First-principles data

- ordered Sn0.75Ge0.25Se2 (P-3m1), two-dimensional (2D) nanosheet, 2L: LDA CBM depth below vacuum 5.93 eV
- CdGeI4 (Pm), sheet, 2 layers: HSE06@PBE CBM depth below vacuum 3.65 eV